Computed values

- amorphous HfO2 surface with an OH density of 6.7 nm⁻², reaction [C4H9S]* + HfCp(NMe2)3 → NMe2* + [C4H9S]Hf(C5H5)(NMe2)2 (HfCp(NMe2)3 = (cyclopentadienyl)tris(dimethylamido)hafnium) at a full inhibitor layer of butanethiol (bound by BuSH + OH* → C4H9S* + H2O; 3.3 per nm²), less one molecule per cell,, cell footprint 1.19 nm²: optB88-vdW//r2SCAN+rVV10 (remark: not checked against measurements; from a constrained structure, not a true saddle; one patch of a glass that a learned potential made; the constraint may raise the top; the products lie above the transition state) transition-state energy (relative to the separated reactants) 0.37 eV
- wurtzite polymorph of Al0.75Sc0.25N with P substituting for 8.33 of every 100 anions, stress-free, Al36Sc12P4N44 SQS supercell, one configuration: r2SCAN+rVV10 mean Born effective charge of Al (perpendicular to c) 2.65 e, mean Born effective charge of Al (along c) 2.70 e, mean Born effective charge of Sc (perpendicular to c) 3.04 e, mean Born effective charge of Sc (along c) 3.61 e, mean Born effective charge of N (perpendicular to c) -2.80 e, mean Born effective charge of N (along c) -2.94 e
- gaseous IrHF, name: fluorohydridoiridium: r2SCAN-D4//ωB97X-D3(BJ) (remark: a ground state's spin is unsure) electronic energy of the quartet relative to the doublet 0.10 eV
- gas-phase dissociation SnCpCl3 → SnCl3 + Cp: PBE0-D3(BJ)//ωB97X-D3(BJ) (remark: not checked against measurements) bond dissociation energy at 0 K 2.13 eV
- SiI2N(CH3)2* → N(CH3)2* + SiI2* on the Si-terminated (10-11) surface of hexagonal MoSi2: harmonic transition-state theory on RPBE//rev-vdW-DF2 (remark: the barrier may be too low, as DFT didn't follow the whole path) log10 of the forward rate constant in s⁻¹ (200 °C) 9.7, log10 of the forward rate constant in s⁻¹ (300 °C) 10.3, log10 of the forward rate constant in s⁻¹ (400 °C) 10.7
- W at the bcc Mo Σ9 (114)[1-10] symmetric tilt GB, one segregated atom for every 0.84 nm² of boundary: RPBE (remark: only its sign in r2SCAN was checked against measurements) Rice-Wang change in the work of separation per solute atom (negative if embrittling) (solute at its most stable site on either fracture surface) -0.02 eV
- atomic H on the Si-terminated Mo3Si(110) surface, 1.5 H atoms/nm², most stable site: rev-vdW-DF2 (remark: this method missed its lab check on pure metals) adsorption energy (H taken from gaseous ½ H2, negative if exothermic) -0.09 eV
- bare Ru(0001), tetrakis(dimethylamido)hafnium adsorbed on a full inhibitor layer of CF3COOH (bound by CF3COOH → C2O2F3* + ½ H2; 6.3 per nm²), 1.57 nm² cell, gas at 10 Pa: transition-state theory on rev-vdW-DF2//r2SCAN+rVV10 (remark: not checked against measurements; the adsorbed precursor is ionized, so this holds only at about one per cell; with estimated vibrations) log10 of the equilibrium fractional coverage by the intact molecule, ignoring reactions (250 °C) -8.4
- sixth transition state in the aqueous cleavage of the Si-N bond of Si(NH2)2F-NHSiH3 (a cluster model of silicon nitride) by H3PO4 with H3O⁺, 3 further explicit waters, etchant at 1 mol/L, its parts already together, associative path; at this point: Si-N breaks: ωB97M-V/SMD//B3LYP-D4 Si-N Wiberg bond order (bond to the leaving group) 0.04, intrinsic atomic orbital charge on the central Si 1.90 e, intrinsic atomic orbital charge on the leaving N -1.02 e
- gas-phase reaction MgCpH → MgCp + H: PBE0-D3(BJ) (remark: not checked against measurements) bond dissociation enthalpy at 298 K 280.7 kJ/mol, reaction entropy at 298 K and 1 bar 110 J/(mol K)
- gaseous CrCl2, name: chromium dichloride: CCSD(T)//ωB97X-D3(BJ) (remark: not checked against measurements) adiabatic ionization energy 9.65 eV, vertical electron affinity 2.14 eV, adiabatic electron affinity 2.50 eV, anion vertical detachment energy 2.70 eV
- MoO2(HCl)NCl adsorbed on Mo/N-terminated β-Mo2N(001): rev-vdW-DF2 (remark: some starts fell apart, so it may be short-lived) Mo-N bond length within the adsorbate 2.07 Å, longest Mo-O bond length within the adsorbate 1.92 Å
- a-InGaZnO (In:Ga:Zn = 1:3:6), O atom (bonded to 1 Ga and 3 Zn; 2.78 Å from the defect) at an O vacancy holding two H (charge 0; as two H on metals; the missing O was bonded to 1 In, 1 Ga and 1 Zn; nearest metals Ga at 2.2 Å, Zn at 2.2 Å, In at 2.3 Å, Zn at 3.3 Å and Zn at 3.5 Å): LAK on r2SCAN geometries (remark: such values missed their lab check; a learned potential made the glass) quadrupole coupling C_Q of ¹⁷O -0.86 MHz
- W segregated to the Σ11 (113)[1-10] symmetric tilt GB in face-centred cubic Ir, 1.17 at/nm² of solute: r²SCAN (remark: this method missed its lab check) segregation energy from its most stable site in bulk Ir (negative if bound) (most stable site) -0.05 eV
- product-side complex on the gas-phase pathway from Al(CH3)3 + SiF(OSiH3)3 to Al(CH3)2F + Si(CH3)(OSiH3)3, singlet; second reactant: a molecular model of a fluoride; surface modeled: silica: ωB97X-D3(BJ) Si-C distance (bond that the reaction forms) 1.83 Å, Si-C Mayer bond order (bond that the reaction forms) 1.26
- second intermediate in the aqueous cleavage of the Sb-O bond of Sb(OH)2-OSb(OH)2 (a cluster model of the native oxide of a III-V compound of Sb) by HF, 3 further explicit waters, etchant at 1 mol/L, associative path; at this point: adduct: ωB97M-V/SMD//B3LYP-D4 Sb-O Wiberg bond order (bond to the leaving group) 0.32, intrinsic atomic orbital charge on the central Sb 1.66 e, intrinsic atomic orbital charge on the leaving O -0.87 e, Sb-F Wiberg bond order (new bond) 0.45
- dissociation of an isolated CrO2I2 molecule into CrOI2 and O⁻ upon capture of a free electron: PBE0-D3(BJ)//ωB97X-D3(BJ) (remark: not checked against measurements; the double hybrid and the other functionals disagree) thermochemical threshold energy at 0 K 2.36 eV
- gas-phase ion-pair formation e⁻ + CF3C≡CH → CF3⁺ + C2H⁻ + e⁻, parent molecule: 3,3,3-trifluoropropyne: r2SCAN-D4//ωB97X-D3(BJ) (remark: not checked against measurements) thermochemical threshold energy at 0 K 11.35 eV
- amorphous InGaZnO4 of low density (5.24 g/cm³), H atom (neighbours Ga at 1.64 Å (which has 3 O), Ga at 1.84 Å (3 O); nearest O at 2.67 and 2.81 Å) at an O vacancy holding one H (charge -1; as H on metal; the missing O was bonded to 2 Ga and 1 Zn; nearest metals Ga at 1.8 Å, Ga at 1.9 Å, Zn at 2.4 Å, Zn at 3.1 Å and Zn at 3.3 Å): r²SCAN (remark: such values missed their lab check, which had only other elements; a learned potential made the glass; metals trap two of the electrons, and in HSE06 such forms are almost never as stable as charge +1) quadrupole coupling C_Q of ²H 0.061 MHz, field-gradient asymmetry η 0.38
- clean NiAl(110), surface Al atom (bonded to 6 Ni and 3 Al, and to Cl of the adsorbate; 0.2 Å above the adsorbate-free surface's top heavy atom; one of 4 alike) beside reacted SnCl4 (split into Cl3Sn (on Al and Ni) and Cl (on Al and Ni)), θ = 1.08 nm⁻²: r2SCAN on r2SCAN+rVV10 geometries (remark: other products may be lower) Bader charge of Al (ground state) 1.81 e, Bader charge of Al (with the core hole, counting its charge) 0.42 e, range of the initial-state Al 2p3/2 shifts over the like atoms (highest less lowest) 0.17 eV
- single missing O atom in a stack of amorphous Al2O3 between two Mo(110) electrodes, 3-fold Al-coordinated site in a-Al2O3, 3.7 Å from the electrode's outermost plane at interface 1, 8.9×10¹³ cm⁻²: LAK (remark: one site in one model) number of Bader electrons that the electrode gains from the defect 0.88
- beta-trisilicon tetranitride, C(N) defect, 3-fold Si-coordinated N site, mean distance 1.73 Å, total magnetic moment 0 μB for q = +1 and 1 μB for q = 0: HISS + one-dimensional multiphonon theory with HSE06 coupling (remark: one vibration describes it poorly; such values missed their lab check badly, and real capture can be far faster) direct multiphonon capture cross-section at 300 K (hole capture at charge 0) 3.4e-14 cm²
- gaseous WF4(NH2), name: amidotetrafluorotungsten: ωB97X-D3(BJ) highest Hirshfeld spin population on one F atom 0.08, Hirshfeld spin population on the amido ligand 0.04
- coherent, periodic (001) multilayer of perovskite-phase SrTiO3 and BaTiO3, 2 and 2 cation planes in turn, stress-free, space group Cm: PBEsol (remark: not checked against measurements; its symmetry isn't settled) lowest zone-center optical phonon (40-atom cell, no LO-TO splitting) 25 cm-1, highest zone-center optical phonon (40-atom cell, no LO-TO splitting) 813 cm-1
- oxygen-transfer redox reaction Ru(C6H6)(g) + N2O(g) → RuO(C6H6)(g) + N2(g): transition-state theory with Eckart tunneling on r2SCAN-D4//ωB97X-D3(BJ) (ωB97X-V for some structures) (remark: the same calculation in ωB97M-V missed its lab check on rates; needs a change of spin, so may be far slower; overstated, as the saddle lies below the reactants; a path in another spin may be far faster) log10 of the rate constant in cm³ molecule⁻¹ s⁻¹ (100 °C, singlet path, high-pressure limit) -9.4, log10 of the rate constant in cm³ molecule⁻¹ s⁻¹ (200 °C, singlet path, high-pressure limit) -9.6, log10 of the rate constant in cm³ molecule⁻¹ s⁻¹ (300 °C, singlet path, high-pressure limit) -10.2, log10 of the rate constant in cm³ molecule⁻¹ s⁻¹ (400 °C, singlet path, high-pressure limit) -10.7
- gas-phase reaction e + InBr2I → InBrI + Br⁺ + 2e: B2GP-PLYP-D3(BJ)//ωB97X-D3(BJ) (remark: not checked against measurements) thermochemical threshold energy at 0 K 14.76 eV
- La-doped wurtzite Al0.67Sc0.33N with La on 8.33% of cation sites, zero stress, one Al28Sc16La4N48 special quasirandom structure (SQS), single-domain: PBEsol (remark: not checked against measurements) elastic constant C11 241 GPa, elastic constant C12 135 GPa, elastic constant C13 120 GPa, elastic constant C33 193 GPa, elastic constant C44 77 GPa
- gas-phase dissociation AlMe2(NiPr2)⁻ → AlMe(NiPr2) + CH3⁻: ωB97M-V//ωB97X-D3(BJ) (remark: not checked against measurements; the ion is at best metastable) dissociation energy at 0 K 3.31 eV
- *SiCH3 → *CH3 + *Si over Cu(111): r2SCAN+rVV10//rev-vdW-DF2 (remark: not checked against measurements) reaction energy (each species adsorbed separately) 1.07 eV
- triply Ge-backbonded Ge dangling-bond defect with additional H close to where HfO2 meets the (001) face of germanium, interface 1 (HfO2 on the upper Ge(001) face), 0.4 Å into the Ge: HSE06 (remark: one site in one model; a lower structure may be missing; not checked against measurements) binding energy (positive if bound) relative to a free H atom (charge 0 before and after) 2.78 eV, binding energy (positive if bound) relative to a free H atom (Fermi level at the VBM of Ge) 2.78 eV, binding energy (positive if bound) relative to a free H atom (Fermi level at mid-gap of Ge) 2.52 eV, binding energy (positive if bound) relative to a free H atom (Fermi level at the CBM of Ge) 2.19 eV
- amorphous In-Ga-Zn oxide (In:Ga:Zn = 3:1:1), Ga atom (bonded to 5 O at 1.88 to 2.00 Å), defect-free, quenched sample 4: HSE06 on r2SCAN geometries (remark: such values missed their lab check; a learned potential made the glass) quadrupole coupling C_Q of ⁷¹Ga -10.7 MHz
- H2S adsorption complex on Si0.5Ge0.5(100)-(2x1) at an chlorine coverage of one atom per dimer atom, molecular adsorption, coverage 0.82 nm⁻²: r2SCAN+rVV10 (remark: one random arrangement of the alloy) deformation energy of the surface 0.00 eV, deformation energy of the adsorbate 0.00 eV, interaction energy of the deformed adsorbate and surface -0.17 eV, nonlocal dispersion term of the adsorption energy -0.10 eV, zero-point energy change on adsorption 0.03 eV, highest harmonic wavenumber of the adsorbate 2713 cm-1